At the r²SCAN level, TlAlO2 (space group #227) shows a field gradient Vzz (Tl) of 0.00 ×10²¹ V/m², a field gradient Vzz (Al) of 0.00 ×10²¹ V/m², a field gradient Vzz (O) of 1.76 ×10²¹ V/m², a field gradient's asymmetry (O) of 0.00, a quadrupole coupling size (O) of 1.09 MHz and a highest NQR line (O) of 0.326 MHz.

According to r²SCAN, Na3Mn2ScSe6 (space group #12) has a field gradient Vzz (Mn) of 0.10 ×10²¹ V/m², a field gradient's asymmetry (Mn) of 0.72, a quadrupole coupling size (Mn) of 0.836 MHz, a highest NQR line (Mn) of 0.232 MHz, a field gradient Vzz (Sc) of 0.33 ×10²¹ V/m² and a field gradient's asymmetry (Sc) of 0.21.